Simulation summary

Calculations on Pt₂VS₆ (P-1) (at 300 K) with r2SCAN+rVV10 yield a lattice thermal conductivity of 2.1 W/m·K, an isotopically pure lattice thermal conductivity of 2.1 W/m·K, a lattice thermal conductivity of a polycrystal with 100 nm grains of 1.6 W/m·K, a thermal diffusivity of the lattice of 1.1 mm²/s, a volumetric specific heat at constant volume of 1.88 MJ/(m³ K) and a heat-capacity-weighted mean anharmonic linewidth relative to frequency (%) of 3.8.
With r2SCAN+rVV10, we obtain for MgGeO₃ (P2₁/m) (at 300 K) a κ_L along a of 15 W/m·K, a lattice thermal conductivity along the b axis of 39 W/m·K and a lattice thermal conductivity along the c axis of 5.5 W/m·K.
Calculations on Zn₃InAlO₆ (R3m) (at 300 K) with r2SCAN yield a lattice thermal conductivity of 26 W/m·K, an isotopically pure lattice thermal conductivity of 27 W/m·K, a lattice thermal conductivity of a polycrystal with 100 nm grains of 12 W/m·K, a thermal diffusivity of the lattice of 9.3 mm²/s, a volumetric specific heat at constant volume of 2.77 MJ/(m³ K) and a heat-capacity-weighted mean anharmonic linewidth relative to frequency (%) of 1.0.
With r2SCAN, we obtain for langasite-type La₃Ga₅ZrO₁₄ (at 300 K) a lattice thermal conductivity of 1.4 W/m·K, an isotopically pure lattice thermal conductivity of 1.4 W/m·K, a lattice thermal conductivity of a polycrystal with 100 nm grains of 1.3 W/m·K, a thermal diffusivity of the lattice of 0.59 mm²/s, a volumetric specific heat at constant volume of 2.40 MJ/(m³ K) and a heat-capacity-weighted mean anharmonic linewidth relative to frequency (%) of 3.7.